First-principles data

crystal, symmetry, method, remark, energy of formation [eV per atom]
titanium indium nitride Ti₆In₂N, P3̄m1, GGA-PBEsol, -, -0.64
Fe7Co2, P-3m1, PET-OMat-S (machine-learned potential), -, -0.03
tantalum niobium selenide Ta₃Nb₂Se₄, Cm, PET-MAD-S 1.6 (machine-learned potential), -, -0.65
CuAl₈ intermetallic, I4/mmm, HSE06 hybrid DFT, doubtful: it includes the strain energy of another functional's geometry, -0.02
AgGaOS, P2₁/c, DFT-LDA, doubtful: it includes the strain energy of another functional's geometry, -1.02
titanium vanadium germanide Ti₄VGe₃, I4/mcm, PET-OMAD-S (machine-learned potential), -, -0.71
HfZrPd₁₂In₂ intermetallic, I4/mmm, MS-PBEl, doubtful: it includes the strain energy of another functional's geometry, -0.72
AgBrCl, Cm, r2SCAN+D3(BJ), -, -0.51